Calculated properties

When In(SeO3)(OH) (space group P-1, No. 2) is calculated with r2SCAN meta-GGA, the frequency of the highest phonon mode is 3680 cm-1, the highest LO phonon frequency at Γ is 3679 cm-1, the arithmetic mean of the phonon frequencies is 537 cm-1, the Debye temperature from the mean phonon frequency is 1031 K, the largest phonon band gap is 2578 cm-1 and the ZPE is 99.9 meV per atom.

We ran r2SCAN meta-GGA on BaAlGe (barium aluminum germanide) (space group P-6m2, No. 187) and found that its frequency of the highest phonon mode is 343 cm-1, its arithmetic mean of the phonon frequencies is 146 cm-1, its Debye temperature from the mean phonon frequency is 279 K, its largest phonon band gap is 108 cm-1, its ZPE is 27.1 meV per atom and its heat capacity per unit mass at constant volume and 298 K is 0.298 J/(g K).

When NH4FeBr3 (space group P1, No. 1) is calculated with r²SCAN+U+rVV10, the frequency of the highest phonon mode is 3452 cm-1, the highest LO phonon frequency at Γ is 3452 cm-1, the arithmetic mean of the phonon frequencies is 862 cm-1, the Debye temperature from the mean phonon frequency is 1654 K, the largest phonon band gap is 1503 cm-1 and the ZPE is 160.3 meV per atom.

When CdTe (cadmium telluride) is calculated with r²SCAN+rVV10, the frequency of the highest phonon mode is 166 cm-1, the highest LO phonon frequency at Γ is 166 cm-1, the arithmetic mean of the phonon frequencies is 101 cm-1, the Debye temperature from the mean phonon frequency is 194 K, the largest phonon band gap is 0 cm-1 and the ZPE is 18.8 meV per atom. Experimentally, it has a zone-centre LO phonon of 171 cm⁻¹ (sphalerite) and a Debye temperature of 160 K (calorimetric, limit T to 0 K).

When BaFeSn2F8 (space group P-1) is calculated with r²SCAN+U, the frequency of the highest phonon mode is 521 cm-1, the highest LO phonon frequency at Γ is 521 cm-1, the arithmetic mean of the phonon frequencies is 200 cm-1, the Debye temperature from the mean phonon frequency is 383 K, the largest phonon band gap is 0 cm-1 and the ZPE is 37.2 meV per atom.

We ran r2SCAN meta-GGA on Nb5Ga4 (space group P63/mcm) and found that its frequency of the highest phonon mode is 303 cm-1, its arithmetic mean of the phonon frequencies is 182 cm-1, its Debye temperature from the mean phonon frequency is 348 K, its largest phonon band gap is 0 cm-1, its ZPE is 33.8 meV per atom and its heat capacity per unit mass at constant volume and 298 K is 0.282 J/(g K).

We ran r²SCAN+U on MgFeSiO4 (space group Pnma, No. 62) and found that its frequency of the highest phonon mode is 1030 cm-1, its highest LO phonon frequency at Γ is 1030 cm-1, its arithmetic mean of the phonon frequencies is 436 cm-1, its Debye temperature from the mean phonon frequency is 837 K, its largest phonon band gap is 215 cm-1 and its ZPE is 81.1 meV per atom. As measured, it has a Debye temperature of 800 K (olivine (α), 350 to 700 K, calorimetric, mean over 350-700 K, from heat capacity).

When BaCa3F8 (barium calcium fluoride) (space group Pm-3m, No. 221) is calculated with r2SCAN meta-GGA, the frequency of the highest phonon mode is 434 cm-1, the highest LO phonon frequency at Γ is 434 cm-1, the arithmetic mean of the phonon frequencies is 229 cm-1, the Debye temperature from the mean phonon frequency is 439 K, the largest phonon band gap is 0 cm-1 and the ZPE is 42.6 meV per atom.

We ran r²SCAN+rVV10 on AgBi5Te8 (space group F-43m) and found that its frequency of the highest phonon mode is 146 cm-1, its highest LO phonon frequency at Γ is 144 cm-1, its arithmetic mean of the phonon frequencies is 79 cm-1, its Debye temperature from the mean phonon frequency is 152 K, its largest phonon band gap is 8 cm-1 and its ZPE is 14.7 meV per atom.

We ran r2SCAN meta-GGA on InGaTeO6 (space group P-31c) and found that its frequency of the highest phonon mode is 754 cm-1, its highest LO phonon frequency at Γ is 754 cm-1, its arithmetic mean of the phonon frequencies is 396 cm-1, its Debye temperature from the mean phonon frequency is 760 K, its largest phonon band gap is 16 cm-1 and its ZPE is 73.7 meV per atom.

When BiTiSbO6 (space group P-31c, No. 163) is calculated with r2SCAN meta-GGA, the frequency of the highest phonon mode is 705 cm-1, the highest LO phonon frequency at Γ is 705 cm-1, the arithmetic mean of the phonon frequencies is 354 cm-1, the Debye temperature from the mean phonon frequency is 678 K, the largest phonon band gap is 0 cm-1 and the ZPE is 65.8 meV per atom.

When MgZn3F8 (magnesium zinc fluoride) (space group Cm, No. 8) is calculated with r2SCAN meta-GGA, the frequency of the highest phonon mode is 656 cm-1, the highest LO phonon frequency at Γ is 656 cm-1, the arithmetic mean of the phonon frequencies is 265 cm-1, the Debye temperature from the mean phonon frequency is 508 K, the largest phonon band gap is 51 cm-1 and the ZPE is 49.3 meV per atom.

When Sr4Zr4O11 (strontium zirconium oxide) (space group P1, No. 1) is calculated with r2SCAN meta-GGA, the frequency of the highest phonon mode is 782 cm-1, the highest LO phonon frequency at Γ is 782 cm-1, the arithmetic mean of the phonon frequencies is 285 cm-1, the Debye temperature from the mean phonon frequency is 546 K, the largest phonon band gap is 70 cm-1 and the ZPE is 53.0 meV per atom.

We ran r2SCAN meta-GGA on Ba3CaF8 (barium calcium fluoride) (space group I4/mmm, No. 139) and found that its frequency of the highest phonon mode is 371 cm-1, its highest LO phonon frequency at Γ is 371 cm-1, its arithmetic mean of the phonon frequencies is 195 cm-1, its Debye temperature from the mean phonon frequency is 373 K, its largest phonon band gap is 16 cm-1 and its ZPE is 36.2 meV per atom.

When alpha-NaMnO2 (space group C2/m) is calculated with r²SCAN+U, the frequency of the highest phonon mode is 692 cm-1, the highest LO phonon frequency at Γ is 692 cm-1, the arithmetic mean of the phonon frequencies is 337 cm-1, the Debye temperature from the mean phonon frequency is 646 K, the largest phonon band gap is 0 cm-1 and the ZPE is 62.6 meV per atom.

When CsBaVS4 (space group Pnma) is calculated with r²SCAN+rVV10, the frequency of the highest phonon mode is 530 cm-1, the highest LO phonon frequency at Γ is 530 cm-1, the arithmetic mean of the phonon frequencies is 189 cm-1, the Debye temperature from the mean phonon frequency is 362 K, the largest phonon band gap is 190 cm-1 and the ZPE is 35.1 meV per atom.

We ran r2SCAN meta-GGA on CoRu3 (space group P-6m2) and found that its frequency of the highest phonon mode is 274 cm-1, its arithmetic mean of the phonon frequencies is 194 cm-1, its Debye temperature from the mean phonon frequency is 372 K, its largest phonon band gap is 0 cm-1, its ZPE is 36.1 meV per atom and its heat capacity per unit mass at constant volume and 298 K is 0.255 J/(g K).

We ran r²SCAN+U on Na2Mn3Cl8 (sodium manganese chloride) (space group R-3m, No. 166) and found that its frequency of the highest phonon mode is 284 cm-1, its highest LO phonon frequency at Γ is 281 cm-1, its arithmetic mean of the phonon frequencies is 155 cm-1, its Debye temperature from the mean phonon frequency is 297 K, its largest phonon band gap is 0 cm-1 and its ZPE is 28.8 meV per atom.

We ran r2SCAN meta-GGA on MgZn3Se4 (space group I-42m) and found that its frequency of the highest phonon mode is 315 cm-1, its highest LO phonon frequency at Γ is 315 cm-1, its arithmetic mean of the phonon frequencies is 163 cm-1, its Debye temperature from the mean phonon frequency is 313 K, its largest phonon band gap is 51 cm-1 and its ZPE is 30.3 meV per atom.

We ran r²SCAN+rVV10 on h-BN (space group P63/mmc, No. 194) and found that its frequency of the highest phonon mode is 1620 cm-1, its highest LO phonon frequency at Γ is 1620 cm-1, its arithmetic mean of the phonon frequencies is 842 cm-1, its Debye temperature from the mean phonon frequency is 1615 K, its largest phonon band gap is 19 cm-1 and its ZPE is 156.5 meV per atom. Experiment gives BN (P63/mmc) a Debye temperature of 598 K (hexagonal (hBN), calorimetric, two-dimensional Debye model (T^2 law), fit to low-temperature data, low-temperature specific heat). Experiment gives BN (cubic, zinc blende, F-43m) a zone-centre LO phonon of 1305 cm⁻¹ (298 K, Raman scattering).

When MnS6F2 (space group C2/m, No. 12) is calculated with r²SCAN+rVV10, the frequency of the highest phonon mode is 495 cm-1.

We ran r2SCAN meta-GGA on C14 Laves phase KAu2 (space group P63/mmc) and found that its frequency of the highest phonon mode is 164 cm-1, its arithmetic mean of the phonon frequencies is 94 cm-1, its Debye temperature from the mean phonon frequency is 180 K, its largest phonon band gap is 0 cm-1, its ZPE is 17.5 meV per atom and its heat capacity per unit mass at constant volume and 298 K is 0.169 J/(g K).

When MgCd3S4 (magnesium cadmium sulfide) (space group P-43m, No. 215) is calculated with r²SCAN+rVV10, the frequency of the highest phonon mode is 371 cm-1, the highest LO phonon frequency at Γ is 369 cm-1, the arithmetic mean of the phonon frequencies is 194 cm-1, the Debye temperature from the mean phonon frequency is 372 K, the largest phonon band gap is 55 cm-1 and the ZPE is 36.1 meV per atom.

We ran r2SCAN meta-GGA on B19 WIr (space group Pmma) and found that its frequency of the highest phonon mode is 212 cm-1, its arithmetic mean of the phonon frequencies is 149 cm-1, its Debye temperature from the mean phonon frequency is 285 K, its largest phonon band gap is 0 cm-1, its ZPE is 27.6 meV per atom and its heat capacity per unit mass at constant volume and 298 K is 0.127 J/(g K).

We ran r²SCAN+rVV10 on BiIn2Se4 (bismuth indium selenide) (space group P4/nnc, No. 126) and found that its frequency of the highest phonon mode is 245 cm-1, its arithmetic mean of the phonon frequencies is 123 cm-1, its Debye temperature from the mean phonon frequency is 237 K, its largest phonon band gap is 11 cm-1, its ZPE is 23.0 meV per atom and its heat capacity per unit mass at constant volume and 298 K is 0.223 J/(g K).

We ran r2SCAN meta-GGA on Sm3SbO3 (space group C2/m, No. 12) and found that its frequency of the highest phonon mode is 565 cm-1, its highest LO phonon frequency at Γ is 564 cm-1, its arithmetic mean of the phonon frequencies is 229 cm-1, its Debye temperature from the mean phonon frequency is 439 K, its largest phonon band gap is 24 cm-1 and its ZPE is 42.6 meV per atom.

When ZnAlCrO4 (space group Imma) is calculated with r²SCAN+U, the frequency of the highest phonon mode is 754 cm-1, the highest LO phonon frequency at Γ is 747 cm-1, the arithmetic mean of the phonon frequencies is 428 cm-1, the Debye temperature from the mean phonon frequency is 821 K, the largest phonon band gap is 0 cm-1 and the ZPE is 79.6 meV per atom.

When Rb2SnSbH (space group P21/m) is calculated with r²SCAN+rVV10, the frequency of the highest phonon mode is 1480 cm-1, the highest LO phonon frequency at Γ is 1479 cm-1, the arithmetic mean of the phonon frequencies is 235 cm-1, the Debye temperature from the mean phonon frequency is 451 K, the largest phonon band gap is 753 cm-1 and the ZPE is 43.7 meV per atom.

We ran r²SCAN+rVV10 on Cd(C2H6OS)2(SCN)2 (space group P-1, No. 2) and found that its frequency of the highest phonon mode is 3154 cm-1, its arithmetic mean of the phonon frequencies is 993 cm-1, its Debye temperature from the mean phonon frequency is 1904 K, its largest phonon band gap is 865 cm-1, its ZPE is 184.6 meV per atom and its heat capacity per unit mass at constant volume and 298 K is 0.867 J/(g K).

When Zr2SbP (space group P63/mmc) is calculated with r2SCAN meta-GGA, the frequency of the highest phonon mode is 379 cm-1, the arithmetic mean of the phonon frequencies is 200 cm-1, the Debye temperature from the mean phonon frequency is 385 K, the largest phonon band gap is 113 cm-1, the ZPE is 37.3 meV per atom and the heat capacity per unit mass at constant volume and 298 K is 0.272 J/(g K).

When CaMg2ZnF8 (space group Cmmm) is calculated with r2SCAN meta-GGA, the frequency of the highest phonon mode is 598 cm-1, the highest LO phonon frequency at Γ is 598 cm-1, the arithmetic mean of the phonon frequencies is 283 cm-1, the Debye temperature from the mean phonon frequency is 543 K, the largest phonon band gap is 0 cm-1 and the ZPE is 52.7 meV per atom.

We ran r²SCAN+rVV10 on Cs2SnAs2 (space group Ibam) and found that its frequency of the highest phonon mode is 234 cm-1.